DFT results

With r2SCAN, we obtain for Ag impurity at the Σ5 (310)[001] symmetric tilt grain boundary in face-centered cubic Rh (on a Rh site at a distance of 1.8 Å from the grain boundary plane, 1 solute atom per 0.91 nm² of boundary) (remark: this method missed its lab check) a solute binding energy relative to a substitutional site in bulk Rh, negative if bound of -0.08 eV.